DFT results

Q: What does r2SCAN meta-GGA give for InNbO4 in C2?
A: The Nb–neighbour distance averaged over the 5 closest atoms is 1.970 Å.

Q: What does HSE06+D3 give for NbVO5 in Pmn21?
A: The Nb–neighbour distance averaged over the 5 closest atoms is 1.941 Å.

Q: What does r2SCAN meta-GGA give for Ru4Ta3NbC6 in P1?
A: The Nb–neighbour distance averaged over the 5 closest atoms is 2.235 Å.